Calculated properties

* zinc-blende InP, indium-site antimony (Sb_In), charge +1, 1 unpaired electron: HSE06 hybrid DFT (remark: from a small supercell, whose images affect the defect strongly) dNN(Sb–P) 2.60 Å, k_stretch(Sb–P) for the nearest P 5.1 eV/Å², antimony–phosphorus separation for the 2nd through 4th closest neighboring phosphorus atoms 2.61 Å, bond-stretching force constant between antimony and each of its 2nd to 4th closest phosphorus atoms 4.3 eV/Å²
* Ru (Fm-3m), in tension along [111], other stresses relaxed: r2SCAN meta-GGA (remark: this method missed its lab check; in r2SCAN an instability sets in before the peak) ideal tensile strength σ_ideal at the first Cauchy stress maximum 52.0 GPa, ideal strength to Young's modulus ratio 0.085